Task: estimate the PBEsol result for the tantalum gallium carbide Ta10Ga6C (P-31m).
Answer: electronic DOS in a window of about ±0.4 eV centered on the Fermi energy 0.462 states/eV per atom

Task: estimate the WC result for a neutral native Ba interstitial in barium titanium niobium oxide Ba2TiNbO6 (Fm-3m) (30 atoms per supercell).
Answer: electronic DOS in a window of about ±0.4 eV centered on the Fermi energy 0.239 states/eV per atom